HLE17 predicts that copper substituting for tellurium (Cu_Te) (6-fold site) in O9Te4 (R-3) (site fraction 1/8) has a cell spin magnetic moment of 1 Bohr magnetons and a max. atomic spin moment m_s of 0.143 Bohr magnetons.